Simulation summary

transition-state theory on r2SCAN+rVV10 run on amorphous SiO2 with 4.1 OH per nm², reaction (O)2BCl* + H2O → (O)2B(OH)* + HCl (co-reactant's ligand exchange; following O-H* + BCl3 → O-BCl2* + HCl and then O-H* + O-BCl2* → (O)2BCl* + HCl; the grafted B is bonded to two O of the surface), 1.45 nm² cell (remark: this method missed its lab check on barriers; one patch of a glass that a learned potential made) finished: log10(k_f/s⁻¹) at 300 °C starting from the adsorbed pre-reaction complex = 9.7, log10(k_f/s⁻¹) at 400 °C starting from the adsorbed pre-reaction complex = 10.1